Relaxed structures from a DFT study of CH3CHCHC adsorbed on Ir(100)

They can include metastable forms and reference structures, such as a clean host or a free molecule. Learned potentials proposed many of the starting structures, and made any amorphous part.

A slab (C4H5Ir80), relaxed in rev-vdW-DF2 with the first 48 atoms held:
89
Lattice="10.9144 0 0 0 10.9144 0 0 0 25" pbc="T T F"
Ir 0 0 6
Ir 2.729 0 6
Ir 5.457 0 6
Ir 8.186 0 6
Ir 0 2.729 6
Ir 2.729 2.729 6
Ir 5.457 2.729 6
Ir 8.186 2.729 6
Ir 0 5.457 6
Ir 2.729 5.457 6
Ir 5.457 5.457 6
Ir 8.186 5.457 6
Ir 0 8.186 6
Ir 2.729 8.186 6
Ir 5.457 8.186 6
Ir 8.186 8.186 6
Ir 1.364 1.364 7.929
Ir 4.093 1.364 7.929
Ir 6.822 1.364 7.929
Ir 9.55 1.364 7.929
Ir 1.364 4.093 7.929
Ir 4.093 4.093 7.929
Ir 6.822 4.093 7.929
Ir 9.55 4.093 7.929
Ir 1.364 6.822 7.929
Ir 4.093 6.822 7.929
Ir 6.822 6.822 7.929
Ir 9.55 6.822 7.929
Ir 1.364 9.55 7.929
Ir 4.093 9.55 7.929
Ir 6.822 9.55 7.929
Ir 9.55 9.55 7.929
Ir 0 0 9.859
Ir 2.729 0 9.859
Ir 5.457 0 9.859
Ir 8.186 0 9.859
Ir 0 2.729 9.859
Ir 2.729 2.729 9.859
Ir 5.457 2.729 9.859
Ir 8.186 2.729 9.859
Ir 0 5.457 9.859
Ir 2.729 5.457 9.859
Ir 5.457 5.457 9.859
Ir 8.186 5.457 9.859
Ir 0 8.186 9.859
Ir 2.729 8.186 9.859
Ir 5.457 8.186 9.859
Ir 8.186 8.186 9.859
Ir 9.559 1.348 11.807
Ir 1.365 1.367 11.835
Ir 4.092 1.367 11.824
Ir 6.825 1.377 11.827
Ir 1.362 4.087 11.819
Ir 4.086 4.089 11.816
Ir 6.803 4.11 11.794
Ir 9.546 4.094 11.812
Ir 1.369 6.805 11.811
Ir 4.098 6.817 11.811
Ir 6.821 6.826 11.815
Ir 9.549 6.812 11.819
Ir 1.375 9.54 11.814
Ir 9.555 9.533 11.819
Ir 4.106 9.55 11.815
Ir 6.838 9.566 11.841
Ir 5.454 0.003 13.645
Ir 2.717 2.732 13.643
Ir 5.451 2.741 13.637
Ir 0.002 5.441 13.64
Ir 2.728 5.452 13.639
Ir 5.452 5.46 13.637
Ir 8.175 5.461 13.634
Ir 0.014 8.146 13.625
Ir 2.739 8.175 13.634
Ir 5.459 8.185 13.64
Ir 8.188 8.179 13.641
Ir 2.753 10.904 13.635
Ir 10.869 2.674 13.748
Ir 8.142 2.773 13.716
Ir 0.056 10.828 13.69
Ir 8.224 10.903 13.721
C 9.407 1.813 14.85
C 9.283 0.608 15.62
C 10.555 10.752 15.789
H 10.35 9.714 16.092
H 8.47 0.514 16.358
H 0.909 1.508 16.393
H 1.654 10.814 16.597
C 0.711 0.462 16.667
H 0.377 0.435 17.721

A slab (C4H5Ir80), relaxed in rev-vdW-DF2 with the first 48 atoms held:
89
Lattice="10.9144 0 0 0 10.9144 0 0 0 25" pbc="T T F"
Ir 0 0 6
Ir 2.729 0 6
Ir 5.457 0 6
Ir 8.186 0 6
Ir 0 2.729 6
Ir 2.729 2.729 6
Ir 5.457 2.729 6
Ir 8.186 2.729 6
Ir 0 5.457 6
Ir 2.729 5.457 6
Ir 5.457 5.457 6
Ir 8.186 5.457 6
Ir 0 8.186 6
Ir 2.729 8.186 6
Ir 5.457 8.186 6
Ir 8.186 8.186 6
Ir 1.364 1.364 7.929
Ir 4.093 1.364 7.929
Ir 6.822 1.364 7.929
Ir 9.55 1.364 7.929
Ir 1.364 4.093 7.929
Ir 4.093 4.093 7.929
Ir 6.822 4.093 7.929
Ir 9.55 4.093 7.929
Ir 1.364 6.822 7.929
Ir 4.093 6.822 7.929
Ir 6.822 6.822 7.929
Ir 9.55 6.822 7.929
Ir 1.364 9.55 7.929
Ir 4.093 9.55 7.929
Ir 6.822 9.55 7.929
Ir 9.55 9.55 7.929
Ir 0 0 9.859
Ir 2.729 0 9.859
Ir 5.457 0 9.859
Ir 8.186 0 9.859
Ir 0 2.729 9.859
Ir 2.729 2.729 9.859
Ir 5.457 2.729 9.859
Ir 8.186 2.729 9.859
Ir 0 5.457 9.859
Ir 2.729 5.457 9.859
Ir 5.457 5.457 9.859
Ir 8.186 5.457 9.859
Ir 0 8.186 9.859
Ir 2.729 8.186 9.859
Ir 5.457 8.186 9.859
Ir 8.186 8.186 9.859
Ir 1.374 1.364 11.816
Ir 4.093 1.365 11.811
Ir 6.842 1.368 11.823
Ir 9.566 1.363 11.82
Ir 1.363 4.095 11.81
Ir 4.081 4.107 11.799
Ir 6.811 4.091 11.83
Ir 9.533 4.074 11.841
Ir 1.368 6.824 11.81
Ir 4.096 6.827 11.816
Ir 6.817 6.821 11.822
Ir 9.551 6.815 11.81
Ir 1.375 9.547 11.813
Ir 4.092 9.548 11.812
Ir 6.811 9.554 11.822
Ir 9.55 9.552 11.811
Ir 0.03 2.728 13.634
Ir 2.732 2.737 13.631
Ir 0.008 5.463 13.636
Ir 2.727 5.462 13.637
Ir 5.444 5.455 13.639
Ir 8.185 5.481 13.632
Ir 0.005 8.182 13.636
Ir 2.73 8.183 13.637
Ir 5.453 8.191 13.643
Ir 8.193 8.174 13.63
Ir 0.022 10.905 13.631
Ir 2.735 10.911 13.639
Ir 5.485 0.001 13.747
Ir 5.432 2.743 13.719
Ir 8.247 10.852 13.655
Ir 8.259 2.775 13.79
C 6.321 1.401 14.862
C 7.53 1.546 15.612
C 8.057 2.858 15.94
H 8.029 0.659 16.042
H 7.295 3.628 16.109
H 10.032 2.206 16.554
H 9.744 3.958 16.706
C 9.28 2.968 16.809
H 8.997 2.837 17.869

A slab (C4H5Ir80), relaxed in rev-vdW-DF2 with the first 48 atoms held:
89
Lattice="10.9144 0 0 0 10.9144 0 0 0 25" pbc="T T F"
Ir 0 0 6
Ir 2.729 0 6
Ir 5.457 0 6
Ir 8.186 0 6
Ir 0 2.729 6
Ir 2.729 2.729 6
Ir 5.457 2.729 6
Ir 8.186 2.729 6
Ir 0 5.457 6
Ir 2.729 5.457 6
Ir 5.457 5.457 6
Ir 8.186 5.457 6
Ir 0 8.186 6
Ir 2.729 8.186 6
Ir 5.457 8.186 6
Ir 8.186 8.186 6
Ir 1.364 1.364 7.929
Ir 4.093 1.364 7.929
Ir 6.822 1.364 7.929
Ir 9.55 1.364 7.929
Ir 1.364 4.093 7.929
Ir 4.093 4.093 7.929
Ir 6.822 4.093 7.929
Ir 9.55 4.093 7.929
Ir 1.364 6.822 7.929
Ir 4.093 6.822 7.929
Ir 6.822 6.822 7.929
Ir 9.55 6.822 7.929
Ir 1.364 9.55 7.929
Ir 4.093 9.55 7.929
Ir 6.822 9.55 7.929
Ir 9.55 9.55 7.929
Ir 0 0 9.859
Ir 2.729 0 9.859
Ir 5.457 0 9.859
Ir 8.186 0 9.859
Ir 0 2.729 9.859
Ir 2.729 2.729 9.859
Ir 5.457 2.729 9.859
Ir 8.186 2.729 9.859
Ir 0 5.457 9.859
Ir 2.729 5.457 9.859
Ir 5.457 5.457 9.859
Ir 8.186 5.457 9.859
Ir 0 8.186 9.859
Ir 2.729 8.186 9.859
Ir 5.457 8.186 9.859
Ir 8.186 8.186 9.859
Ir 1.364 1.374 11.816
Ir 4.095 1.363 11.81
Ir 6.824 1.368 11.81
Ir 9.547 1.375 11.813
Ir 1.365 4.093 11.811
Ir 4.107 4.081 11.799
Ir 6.828 4.096 11.816
Ir 9.548 4.092 11.813
Ir 1.368 6.842 11.823
Ir 4.091 6.811 11.829
Ir 6.821 6.817 11.822
Ir 9.554 6.811 11.822
Ir 4.074 9.532 11.841
Ir 1.364 9.566 11.82
Ir 6.815 9.551 11.81
Ir 9.552 9.55 11.811
Ir 2.728 0.029 13.634
Ir 5.463 0.008 13.636
Ir 8.182 0.005 13.636
Ir 10.905 0.022 13.631
Ir 2.737 2.732 13.631
Ir 5.462 2.727 13.637
Ir 8.183 2.73 13.637
Ir 10.912 2.736 13.639
Ir 5.455 5.444 13.639
Ir 8.191 5.453 13.643
Ir 5.482 8.185 13.632
Ir 8.174 8.193 13.63
Ir 2.743 5.431 13.718
Ir 0.003 5.486 13.748
Ir 10.851 8.247 13.654
Ir 2.775 8.258 13.79
C 1.403 6.323 14.862
C 1.555 7.53 15.615
C 2.87 8.052 15.94
H 0.67 8.032 16.046
H 3.638 7.287 16.102
H 2.23 10.029 16.557
H 3.982 9.733 16.698
C 2.99 9.273 16.808
H 2.865 8.992 17.869

A slab (C4H5Ir80), relaxed in rev-vdW-DF2 with the first 48 atoms held:
89
Lattice="10.9144 0 0 0 10.9144 0 0 0 25" pbc="T T F"
Ir 0 0 6
Ir 2.729 0 6
Ir 5.457 0 6
Ir 8.186 0 6
Ir 0 2.729 6
Ir 2.729 2.729 6
Ir 5.457 2.729 6
Ir 8.186 2.729 6
Ir 0 5.457 6
Ir 2.729 5.457 6
Ir 5.457 5.457 6
Ir 8.186 5.457 6
Ir 0 8.186 6
Ir 2.729 8.186 6
Ir 5.457 8.186 6
Ir 8.186 8.186 6
Ir 1.364 1.364 7.929
Ir 4.093 1.364 7.929
Ir 6.822 1.364 7.929
Ir 9.55 1.364 7.929
Ir 1.364 4.093 7.929
Ir 4.093 4.093 7.929
Ir 6.822 4.093 7.929
Ir 9.55 4.093 7.929
Ir 1.364 6.822 7.929
Ir 4.093 6.822 7.929
Ir 6.822 6.822 7.929
Ir 9.55 6.822 7.929
Ir 1.364 9.55 7.929
Ir 4.093 9.55 7.929
Ir 6.822 9.55 7.929
Ir 9.55 9.55 7.929
Ir 0 0 9.859
Ir 2.729 0 9.859
Ir 5.457 0 9.859
Ir 8.186 0 9.859
Ir 0 2.729 9.859
Ir 2.729 2.729 9.859
Ir 5.457 2.729 9.859
Ir 8.186 2.729 9.859
Ir 0 5.457 9.859
Ir 2.729 5.457 9.859
Ir 5.457 5.457 9.859
Ir 8.186 5.457 9.859
Ir 0 8.186 9.859
Ir 2.729 8.186 9.859
Ir 5.457 8.186 9.859
Ir 8.186 8.186 9.859
Ir 9.549 1.347 11.819
Ir 1.346 1.381 11.841
Ir 4.088 1.363 11.809
Ir 6.826 1.365 11.813
Ir 1.362 4.103 11.832
Ir 4.093 4.097 11.821
Ir 6.827 4.103 11.822
Ir 9.555 4.072 11.826
Ir 1.376 6.832 11.8
Ir 4.098 6.819 11.813
Ir 6.818 6.824 11.808
Ir 9.551 6.822 11.811
Ir 1.367 9.55 11.81
Ir 4.095 9.548 11.81
Ir 6.819 9.541 11.811
Ir 9.55 9.54 11.815
Ir 2.755 2.727 13.632
Ir 5.445 2.723 13.629
Ir 2.729 5.474 13.636
Ir 5.463 5.463 13.641
Ir 0.008 8.183 13.632
Ir 2.734 8.187 13.636
Ir 5.455 8.184 13.636
Ir 8.181 8.18 13.637
Ir 0.001 10.885 13.632
Ir 2.735 10.905 13.636
Ir 5.454 10.91 13.636
Ir 8.177 10.891 13.632
Ir 8.119 2.665 13.665
Ir 8.183 5.438 13.748
Ir 0.012 5.483 13.727
Ir 0.058 2.655 13.794
C 9.576 4.606 14.868
C 9.666 3.353 15.552
C 0.03 2.749 15.932
H 8.739 2.865 15.924
H 1.158 4.581 16.255
H 10.823 1.742 16.351
H 2.09 3.08 16.492
C 1.103 3.549 16.628
H 0.889 3.573 17.712

A slab (C4H5Ir80), relaxed in rev-vdW-DF2 with the first 48 atoms held:
89
Lattice="10.9144 0 0 0 10.9144 0 0 0 25" pbc="T T F"
Ir 0 0 6
Ir 2.729 0 6
Ir 5.457 0 6
Ir 8.186 0 6
Ir 0 2.729 6
Ir 2.729 2.729 6
Ir 5.457 2.729 6
Ir 8.186 2.729 6
Ir 0 5.457 6
Ir 2.729 5.457 6
Ir 5.457 5.457 6
Ir 8.186 5.457 6
Ir 0 8.186 6
Ir 2.729 8.186 6
Ir 5.457 8.186 6
Ir 8.186 8.186 6
Ir 1.364 1.364 7.929
Ir 4.093 1.364 7.929
Ir 6.822 1.364 7.929
Ir 9.55 1.364 7.929
Ir 1.364 4.093 7.929
Ir 4.093 4.093 7.929
Ir 6.822 4.093 7.929
Ir 9.55 4.093 7.929
Ir 1.364 6.822 7.929
Ir 4.093 6.822 7.929
Ir 6.822 6.822 7.929
Ir 9.55 6.822 7.929
Ir 1.364 9.55 7.929
Ir 4.093 9.55 7.929
Ir 6.822 9.55 7.929
Ir 9.55 9.55 7.929
Ir 0 0 9.859
Ir 2.729 0 9.859
Ir 5.457 0 9.859
Ir 8.186 0 9.859
Ir 0 2.729 9.859
Ir 2.729 2.729 9.859
Ir 5.457 2.729 9.859
Ir 8.186 2.729 9.859
Ir 0 5.457 9.859
Ir 2.729 5.457 9.859
Ir 5.457 5.457 9.859
Ir 8.186 5.457 9.859
Ir 0 8.186 9.859
Ir 2.729 8.186 9.859
Ir 5.457 8.186 9.859
Ir 8.186 8.186 9.859
Ir 1.368 1.385 11.823
Ir 4.091 1.354 11.829
Ir 6.822 1.36 11.822
Ir 9.554 1.354 11.822
Ir 1.364 4.109 11.82
Ir 4.074 4.075 11.841
Ir 6.815 4.094 11.81
Ir 9.552 4.093 11.811
Ir 1.364 6.832 11.816
Ir 4.095 6.821 11.81
Ir 6.824 6.825 11.81
Ir 9.547 6.832 11.813
Ir 1.364 9.55 11.811
Ir 4.107 9.538 11.799
Ir 9.548 9.549 11.812
Ir 6.827 9.554 11.816
Ir 5.482 2.728 13.632
Ir 8.174 2.735 13.631
Ir 2.728 5.487 13.634
Ir 5.463 5.466 13.636
Ir 8.182 5.462 13.636
Ir 10.905 5.479 13.631
Ir 2.737 8.189 13.631
Ir 5.463 8.184 13.637
Ir 8.183 8.188 13.637
Ir 10.911 8.193 13.639
Ir 5.455 10.902 13.639
Ir 8.191 10.91 13.643
Ir 0.002 0.029 13.748
Ir 10.851 2.79 13.655
Ir 2.743 10.889 13.718
Ir 2.776 2.801 13.79
C 1.402 0.863 14.864
C 1.551 2.072 15.613
C 2.866 2.595 15.94
H 0.666 2.575 16.043
H 3.633 1.831 16.104
H 2.222 4.571 16.557
H 3.974 4.277 16.707
C 2.982 3.816 16.81
H 2.85 3.531 17.869
